Calculated properties

SG4 gives a neutral Ag-site vacancy in Ca$_{3}$Ag$_{2}$Zn in Cmmm, orthorhombic (24-site supercell, all Δμ = 0 relative to the elemental phases) (remark: doubtful: it includes the strain energy of another functional's geometry) an E$_{form}$ of 0.68 eV.
hybrid DFT (HSE06) predicts that Cs$_{8}$LiNi$_{11}$S$_{16}$ in Amm2, orthorhombic (remark: doubtful) has a maximum spin magnetic moment on a single atom of 0.137 Bohr magnetons.